Computed values

formula & symmetry & case & measured & functional & result \\
\hline
Nd$_{14}$Bi$_{6}$O$_{15}$ & #38 & - & - & r²SCAN & minimum plasma frequency over polarization directions 0.00 eV; E$_{p}$,mid/E$_{p}$,max of the three principal plasma energies 0.98; flat-surface solar absorptance 52 %; visible light transmission (VLT) at 10 nm film thickness 94 %; plasmonic figure of merit −ε′/ε″ at 633 nm 0.00; R at 633 nm 46 % \\
KUS$_{3}$ & #62 & - & - & r²SCAN & calculated Kane energy E$_{P}$ of the lowest direct interband transition 0.69 eV \\
NaLi$_{7}$Zn$_{4}$Se$_{4}$S$_{4}$ & #156 & - & - & r²SCAN & total magnetic moment per atom 0.0 μB/atom \\
RbSbTe4 & P-1 & - & - & r2SCAN+rVV10 & ΔE$_{f}$ -0.4 eV atom⁻¹ \\
Mn$_{4}$Ti$_{3}$Ge$_{5}$O$_{20}$ & #2 & - & - & derived from displacements and Berry phases for the dielectric response (r2SCAN+U) & frequency of the softest polar mode 106 cm⁻¹ \\
YBeC5 & Amm2 & (102) surface & - & r²SCAN & surface energy per unit area 1.4 J/m2 \\
Ba$_{4}$Pd$_{6}$Sb$_{17}$ & #217 & - & - & r²SCAN & ΔE$_{f}$ -0.4 eV atom⁻¹ \\
monoclinic WO$_{2}$ & - & - & formation enthalpy = -134 kcal/mol & r²SCAN & ΔE$_{f}$ -2.1 eV atom⁻¹ \\